MACE-MPA-0 (machine-learned potential) run on sodium lithium zinc oxide (NaLiZnO₂) (space group #156), uniaxial strain ε = -1.2% along [0001] finished: strain energy = 0.542 meV atom⁻¹, uniaxial stress (tension positive) = -1.284 GPa
PET-MAD-S 1.6 (machine-learned potential) run on CrB-type niobium monoboride, +3% (010) biaxial strain finished: strain energy = 34.93 meV atom⁻¹, direction-averaged in-plane stress σip (positive for tension) = 15.56 GPa
MACE-MPA-0+D3(BJ) (machine-learned potential) run on mixed-valence perovskite AuBr₃Cs, -1.6% (001) biaxial strain finished: strain energy = 2.293 meV atom⁻¹, direction-averaged in-plane stress σip (positive for tension) = -0.709 GPa
CHGNet 0.3.0 (machine-learned potential) run on manganese cobalt silicide (Mn₂CoSi₃) (space group #65), uniaxial strain ε = +3% along [100] finished: strain energy = 2.207 meV atom⁻¹, uniaxial stress (tension positive) = 1.877 GPa
PBEsol run on ordered Sc₀.₇₅Al₀.₂₅N (space group #10), +1.5% (100) biaxial strain finished: strain energy = 6.544 meV atom⁻¹, direction-averaged in-plane stress σip (positive for tension) = 6.647 GPa
MACE-MPA-0 (machine-learned potential) run on Fe₂CoPt₂Ni₃ intermetallic (space group #47), uniaxial strain ε = -1.5% along [100] finished: strain energy = 1.771 meV atom⁻¹, uniaxial stress (tension positive) = -2.898 GPa
PET-MAD-S 1.6 (machine-learned potential) run on AlB₅N₆ (space group #156), -3.6% (10-10) biaxial strain finished: strain energy = 50.66 meV atom⁻¹, direction-averaged in-plane stress σip (positive for tension) = -36.41 GPa
PBEsol run on TiFe4Ir (space group F-43m), +1.2% uniaxial strain along [001] finished: strain energy = 1.118 meV atom⁻¹, uniaxial stress (tension positive) = 2.656 GPa
r²SCAN run on silicon dioxide (space group #180), uniaxial strain ε = -0.8% along [0001] finished: strain energy = 0.318 meV atom⁻¹, uniaxial stress (tension positive) = -0.829 GPa
PET-OMat-S+D3(BJ) (machine-learned potential) run on ordered In₀.₈Al₀.₂N (space group #8), -1% (001) biaxial strain finished: strain energy = 1.860 meV atom⁻¹, direction-averaged in-plane stress σip (positive for tension) = -2.062 GPa
r²SCAN run on MgInSnSb (space group P4mm), +1.5% uniaxial strain along [001] finished: strain energy = -0.223 meV atom⁻¹, uniaxial stress (tension positive) = -0.176 GPa
MS2 run on gallium aluminum arsenide (Ga₂AlAs₃) (space group #119), +2.4% (001) biaxial strain, out-of-plane dimension fixed finished: strain energy = 13.57 meV atom⁻¹, direction-averaged in-plane stress σip (positive for tension) = 3.701 GPa